DFT results

Within r2SCAN, the point defect Ca$_\text{Zn}^{×}$ in intermetallic CaZnGa$_3$ (I$\bar{4}$m2, No. 119) (25-atom cell, chemical potentials of the pure elements) is found to have a defect formation enthalpy ΔH$_f$ of 1.0 eV.
Within PBEsol, intermetallic Rh$_4$Cu$_3$Ag$_2$ (Imm2, No. 44) is found to have a power reflection coefficient at 589 nm of 68.15 %, a 589 nm refractive index of 2.755, an optical extinction coefficient at a wavelength of 589 nm of 4.528, a 193 nm refractive index of 0.975 and an optical extinction coefficient at a wavelength of 193 nm of 1.714.